Calculated properties

[PET-OMAD-S (machine-learned potential)] Ir2Si (No. 225): speed of sound (longitudinal, polycrystalline) = 4.821 km/s, transverse elastic wave velocity in the polycrystal = 2.153 km/s, Debye temperature from elastic constants = 296.2 K
[r²SCAN] Fe2SrBaS6 (No. 225) (remark: doubtful): speed of sound (longitudinal, polycrystalline) = 4.906 km/s, transverse elastic wave velocity in the polycrystal = 2.518 km/s, Debye temperature from elastic constants = 304.9 K
[HSE] RhCoIr2Ba2B4 (No. 21): speed of sound (longitudinal, polycrystalline) = 4.717 km/s, transverse elastic wave velocity in the polycrystal = 2.739 km/s, Debye temperature from elastic constants = 351.8 K
[r²SCAN] ZrSeTe (No. 216): speed of sound (longitudinal, polycrystalline) = 3.313 km/s, transverse elastic wave velocity in the polycrystal = 1.888 km/s, Debye temperature from elastic constants = 201.2 K
[GGA-PBEsol] In3Zn3AsP2Te3 (No. 8): speed of sound (longitudinal, polycrystalline) = 4.096 km/s, transverse elastic wave velocity in the polycrystal = 2.201 km/s, Debye temperature from elastic constants = 243.7 K
[r²SCAN] AlScB4 (No. 47): speed of sound (longitudinal, polycrystalline) = 10.75 km/s, transverse elastic wave velocity in the polycrystal = 6.578 km/s, Debye temperature from elastic constants = 1032 K
[SG4] AgPt6Mg (No. 225): speed of sound (longitudinal, polycrystalline) = 4.318 km/s, transverse elastic wave velocity in the polycrystal = 2.084 km/s, Debye temperature from elastic constants = 282.2 K
[PET-OMAD-S (machine-learned potential)] HfZn3 (Pm-3m), on the lattice of NbZn3: speed of sound (longitudinal, polycrystalline) = 4.405 km/s, transverse elastic wave velocity in the polycrystal = 2.507 km/s, Debye temperature from elastic constants = 339.6 K
[GGA-PBEsol] AlGaInAs3 (No. 25): speed of sound (longitudinal, polycrystalline) = 4.770 km/s, transverse elastic wave velocity in the polycrystal = 2.676 km/s, Debye temperature from elastic constants = 305.6 K
[GFN1-xTB (tight binding)] Sn4GeSi3 (No. 8): speed of sound (longitudinal, polycrystalline) = 4.438 km/s, transverse elastic wave velocity in the polycrystal = 2.118 km/s, Debye temperature from elastic constants = 234.4 K
[GGA-PBEsol] GaNaGeSe3S (No. 1): speed of sound (longitudinal, polycrystalline) = 2.971 km/s, transverse elastic wave velocity in the polycrystal = 1.566 km/s, Debye temperature from elastic constants = 175.0 K
[PET-OMAD-S (machine-learned potential)] PdLi2H6 (No. 225): speed of sound (longitudinal, polycrystalline) = 4.110 km/s, transverse elastic wave velocity in the polycrystal = 2.381 km/s, Debye temperature from elastic constants = 394.5 K
[PET-OMAD-S (machine-learned potential)] ZrAg3NaSe4 (No. 215): speed of sound (longitudinal, polycrystalline) = 2.950 km/s, transverse elastic wave velocity in the polycrystal = 1.263 km/s, Debye temperature from elastic constants = 141.9 K
[r²SCAN] Pt4InHf5 (No. 12): speed of sound (longitudinal, polycrystalline) = 3.681 km/s, transverse elastic wave velocity in the polycrystal = 1.655 km/s, Debye temperature from elastic constants = 201.2 K
[GGA-PBEsol] SnSi5C6 (No. 21): speed of sound (longitudinal, polycrystalline) = 10.10 km/s, transverse elastic wave velocity in the polycrystal = 6.258 km/s, Debye temperature from elastic constants = 919.8 K
[GGA-PBEsol] Ba2Zn3 (Immm): speed of sound (longitudinal, polycrystalline) = 2.813 km/s, transverse elastic wave velocity in the polycrystal = 1.504 km/s, Debye temperature from elastic constants = 164.9 K